With TASK, we obtain for an In dangling bond (backed by two P and one O) with Si in place of the In near the interface of Al2O3 on In-terminated InP(001) (distance into InP from interface 1: 0.4 Å (upper cation-terminated (001) face of InP, Al2O3 overlayer)) (remark: one site in one model; shallow levels aren't counted; the defect moves or rebonds away from this site) an equilibrium trap charge state with the Fermi level at Ev of InP of 2 e and a q (EF at InP CBM) of 0.00 e.